Calculated properties

Formula & Space group & Method & Result \\
\hline
PbTh & I4_1/amd, tetragonal & MVS & DOS near EF (about ±0.2 eV) 0.713 states/eV per atom; average vF 4.769 10⁵ m/s \\
BiGaIr2Nb2 & I-42d, tetragonal & MACE-MPA-0 (machine-learned potential) & volume 20.2 Å³ per atom \\